Calculated properties

Ti at the [12̄10](101̄2) STGB in hcp Ru (tilt axis [12̄10], boundary plane (101̄2)) (most stable site, one solute atom per 0.69 nm²) was studied in r2SCAN, where its solute-to-nearest-Ru distance for the Ti solute equals 2.57 Å, its Bader charge of the Ti solute equals 1.47 e and its V_Vor(Ti solute) equals 15.1 Å³.